DFT results

Formula, Symmetry, Case, Method, Remark, Theoretical band gap [eV]
Zr2PbGeS6Se2, Cm, -, vdW-DF3-opt1, -, 0.4
Sc4Se3O4, Amm2, -, r²SCAN, "doubtful: the k-mesh, or the interpolation on it, may be too coarse", 0.3
ordered CsMg0.5Zn0.5As0.75P0.25, Fmm2, -, HSE, -, 1.2
Sr4PtPd, C2/m, in the Ba4PtPd lattice, HSE, -, 0.0